DFT results

- willemite-II silicon nitride [I-43d, no. 220], Ge_Si, 1/12 substitution: PBEsol lattice constant a 6.486 Å, mean distance from the doped site to its 4 nearest neighbours 1.842 Å, change in volume per atom 1.355 %